Hf in place of Ga at the 180° domain wall on (10-10) in wurtzite GaN, the zigzag inversion boundary IDB*, charge +1, one defect per 99 Å² of wall by r2SCAN on r2SCAN+rVV10 geometries (remark: not checked against measurements; uncorrected for its images' field, which can attract the wall) -> binding energy to the wall (positive if they attract) 0.081 eV, size of its energy difference between the two domains 0.000 eV
amorphous InGaZnO4 with 6.9 OH per nm², N atom (in C8H25N4Zr; bonded to H, 2 C and Zr) of reacted Zr(NMe2)4 (turned into C8H25N4Zr (with H from the slab, on Ga and O)), coverage 0.86 per nm² by r2SCAN+rVV10 (remark: one small patch, and a learned potential made the glass; the surface is metastable, as it has a lower form; other products may be lower) -> bond length N-H 1.02 Å, bond length N-C 1.47 Å, bond length N-Zr 2.46 Å, height above the adsorbate-free surface's top heavy atom 1.5 Å
aqueous cleavage of the Si-H bond of Si(SiH3)(PH2)(OH)-H (a cluster model of silicon with phosphorus) by water, +3 explicit H2O, pure H2O, associative by ωB97M-V/SMD//B3LYP-D4 (remark: this method missed its lab check; in ωB97M-V/SMD it lies below a neighboring minimum, so is no barrier from that side) -> Gibbs energy of the first transition state relative to the separated reactants (Si-O forms and 2 H transfers, 25 °C) 80.6 kJ/mol
gaseous WEtCl5, name: pentachloro(ethyl)tungsten by binary-encounter-Bethe (BEB) theory on Hartree-Fock orbitals with an ωB97M-V threshold (remark: not checked against measurements; Hartree-Fock's electronic state may differ from DFT's) -> peak total electron-impact ionization cross section 24.1 Å², electron energy at the peak of the ionization cross section 74 eV
NbS3-HP (space group P21/m), r2SCAN structure, axes b < a < c by r2SCAN + Boltzmann transport with a constant mean free path (remark: not checked against measurements; without dispersion, so weakly bound layers or chains may lie too far apart) -> transverse orbital magnetoresistance Δρ/ρ (averaged over three axes, with field times mean free path at 100 T nm) 2.5 %, transverse orbital magnetoresistance Δρ/ρ (averaged over three axes, with field times mean free path at 1000 T nm) 150 %, longitudinal orbital magnetoresistance Δρ/ρ (averaged over three axes, with field times mean free path at 100 T nm) 1.3 %, longitudinal orbital magnetoresistance Δρ/ρ (averaged over three axes, with field times mean free path at 1000 T nm) 37 %
anatase phase of GeO2, stress-free, space group I41/amd, the ideal anatase cell's axes a ≤ b, single domain at 0 K and fixed strain by GGA-PBEsol (remark: the same calculation in r2SCAN+rVV10 missed its lab check) -> static permittivity along a 13.7, static permittivity along b 13.7, static permittivity along c 8.37
α-cristobalite SiO2(101) surface with 4.9 single silanol groups per nm², band of the rock of CH3 bonded to Si (the 2nd highest in wavenumber of 4 such; one mode per cell) at the reacting site after the step O-H* + SiMe3Cl → O-SiMe2Cl* + CH4, simulation cell of 1.6 nm² by GGA-PBEsol (remark: such values missed their lab check in r2SCAN+rVV10; the product may have lower forms) -> harmonic wavenumber 800 cm-1
monoclinic HfO2, Pd_Hf defect, N↑ − N↓ equivalent to 0 μB at q = 0 and 1 μB at q = -1 by r2SCAN + one-dimensional multiphonon theory with HSE06 coupling (remark: from an extrapolated curve; such values missed their lab check badly, and real capture can be far faster) -> direct multiphonon capture cross-section at 300 K (electron capture at charge 0) 2e-21 cm²
TiN (space group Fm-3m), isolated [111] nanowire with a diameter of 0.48 nm, made, wire stoichiometry Ti7N7, 14 atoms in the 1D unit cell, temperature 300 K, axial current flow by PBEsol on rescaled r2SCAN geometries (remark: not checked against measurements; another spin state competes) -> ballistic conductance (Fermi level shifted by -0.2 eV) 1.43 G₀, ballistic conductance (Fermi level shifted by -0.1 eV) 1.25 G₀, ballistic conductance (Fermi level shifted by +0.1 eV) 1.12 G₀, ballistic conductance (Fermi level shifted by +0.2 eV) 0.414 G₀
amorphous Si28B6P4O75 (BPSG, 3 B : 2 P : 14 Si), one HCl molecule, migration bottleneck in a single cell, within a ring of 5 Si, 1 B, 1 P and 7 O, nearest atom of the unperturbed glass 2.22 Å from the center, H–O the shortest contact at 2.19 Å by PBE0-D3(BJ) on r2SCAN+rVV10 geometries (remark: not checked against measurements; the glass is a bond-switching model; for the intact gas, which may also react with the glass) -> barrier to permeation (highest point of the easiest path through the glass, relative to the free gas) 1.02 eV, barrier to diffusion (highest point of the easiest path through the glass, relative to the lowest site) 1.53 eV
Ta diffusion along the (10-11)[1-210] symmetric tilt grain boundary in hcp Ru by r²SCAN (remark: this method missed its lab check) -> migration barrier of the pair of substitutional Ta and a vacancy on Ru sites (along [1-210]) 1.94 eV, migration barrier of the pair of substitutional Ta and a vacancy on Ru sites (along [10-1-2]) 2.63 eV
HCl adsorbed on bare Si(100), with buckled dimers (p(2×2)), coverage 0.85 per nm², intact by HSE06-D3//r2SCAN+rVV10 (remark: the same calculation in r2SCAN+rVV10 missed its lab check; at best metastable, as a reacted form is lower in r2SCAN+rVV10) -> adsorption energy (negative if bound) -0.43 eV
clean TiN(100) vs. a-SiO2 with 4.1 OH/nm², initial uptake of bis(ethylbenzene)molybdenum with no inhibitor, precursor gas at 10 Pa by transition-state theory on rev-vdW-DF2//r2SCAN+rVV10 (no better than guessing on published processes) (remark: this method missed its lab check on sticking probabilities; first steps on ideal surfaces, not a film's selectivity; one patch of a glass that a learned potential made; the limits are for a further step that takes 1 s or no time; the slab has a lower form; this approach missed its lab check on selectivity; uptake on SiO2 is rough; uptake on TiN(100) may be too high) -> lower limit of log10 of the uptake rate on TiN(100) over that on SiO2 (150 °C) -0.6, lower limit of log10 of the uptake rate on TiN(100) over that on SiO2 (250 °C) -0.5, lower limit of log10 of the uptake rate on TiN(100) over that on SiO2 (350 °C) -0.4, upper limit of log10 of the uptake rate on TiN(100) over that on SiO2 (150 °C) 1.8, upper limit of log10 of the uptake rate on TiN(100) over that on SiO2 (250 °C) 4.1, upper limit of log10 of the uptake rate on TiN(100) over that on SiO2 (350 °C) 5.7
loss of one H atom from adsorbed CH3CH to the surface, forming CH3C* and H*, on Si-terminated TaSi2(10-12) by RPBE//rev-vdW-DF2 -> activation barrier from the adsorbed reactant 0.60 eV
gaseous HfF4, name: hafnium tetrafluoride by B2GP-PLYP-D3(BJ)//ωB97X-D3(BJ) (remark: not checked against measurements) -> vertical ionization energy 14.96 eV, adiabatic ionization energy 14.25 eV, adiabatic electron affinity 0.40 eV, anion vertical detachment energy 2.09 eV
hydroxylated m-ZrO2(-111) with 4.5 bridging OH/nm², reaction [C2H5O]* + HfCl4 → Cl* + [C2H5O]HfCl3* at a full inhibitor layer of ethanol (bound by EtOH + OH* → C2H5O* + H2O; 4.5 per nm²), 1.33 nm² surface unit cell, gas-phase pressure of 10 Pa by transition-state theory on r2SCAN+rVV10 (remark: not checked against measurements; from a constrained structure, not a true saddle; in the adsorbed product the ligand only bridges to the surface; other bonds change too; with estimated vibrations) -> log10 of the reverse rate constant in s⁻¹ (250 °C) -6.5
In-doped rocksalt AlN with 41.7% of the cation sites substituted, unstressed, disorder represented by a single Al28In20N48 quasirandom cell by GGA-PBEsol (remark: the same calculation in HSE06 missed its lab check) -> computed band gap (counting any defect levels) 2.05 eV
interstitial B in the subsurface of Co/Si-terminated CoSi(100), B areal density 1.3 nm⁻², energetically preferred site in the top 2.15 Å of the solid by rev-vdW-DF2 (remark: this method missed its lab check on pure metals; the clean slab may be magnetic; a host atom moved far off its site; metastable, as a structure with a displaced host atom lies lower) -> absorption energy (B taken from gaseous BH3 minus 3/2 H2, negative if exothermic) 0.46 eV
dicobalt hexacarbonyl tert-butylacetylene adsorbed on amorphous Si3N4 with 4.3 NH2 and 4.3 NH per nm², coverage 0.43 per nm², intact by RPBE-D3//r2SCAN+rVV10 (remark: not checked against measurements; one small patch, and a learned potential made the glass; the surface is metastable, as it has a lower form) -> adsorption energy (negative if bound) -0.90 eV
the aqueous cleavage of the Si-Si bond of SiH(SiH3)2-SiH3 (a cluster model of silicon) by F⁻ with NH4⁺, 3 further explicit waters, etchant at 1 mol/L, its parts already together, associative path by ωB97M-V/C-PCM//B3LYP-D4 (remark: this method missed its lab check; the change with temperature is unreliable) -> log10 of the Eyring rate per bond in s⁻¹ (80 °C, 1 mol/L of preassociated etchant) -6.1
W (space group Im-3m), vacancy-trapped nitrogen, exposed to N2 gas at 1 bar, equilibrium vacancy population, compound formation suppressed by RPBE on rescaled r2SCAN geometries (remark: not checked against measurements) -> log10 of the solubility in N atoms per host atom (100 °C) -38.5, log10 of the solubility in N atoms per host atom (400 °C) -23.0, log10 of the solubility in N atoms per host atom (800 °C) -15.7
single Mo vacancy in suspended monolayer 2H-MoS2 subjected to 4% equibiaxial tension by HSE (remark: such values missed their lab check) -> transition level above valence band (0/-1) 0.84 eV, transition level below conduction band (0/-1) 0.44 eV, transition level relative to the vacuum level (0/-1) -5.31 eV, transition level above valence band (-1/-2) 1.83 eV, transition level below conduction band (-1/-2) -0.55 eV, transition level relative to the vacuum level (-1/-2) -4.32 eV
Al(acac)Cl2(ads) on NiAl(110) terminated by a mixed Al/Ni layer, acac: acetylacetonate by rev-vdW-DF2 -> longest C-O bond length within the adsorbate 1.32 Å, longest Al-Cl bond length within the adsorbate 2.47 Å
gaseous Si(nPr)Cl, name: chloro(propyl)silicon by ωB97X-D3(BJ) -> zero-point energy 2.601 eV